Task: estimate the r2SCAN+rVV10 result for rhombohedral RbSrCl3 [R-3, #148].
Answer: energy of formation -2.63 eV per atom

Q: What does DFT (PBE) give for cubic La2Sb3 [I-43d, #220]?
A: The volume is 34.0 Å³ per atom.

Q: What does a study of an altermagnet's splitting in HSE06 (with r2SCAN+U's k-mesh correction) give for CoO2 [Ima2]?
A: The mean altermagnetic splitting in HSE06 is 0.043 eV.

Q: What does r2SCAN meta-GGA give for corderoite (Hg3S2Cl2) [I213]?
A: The shear modulus is 5 GPa and the Young's modulus is 14 GPa.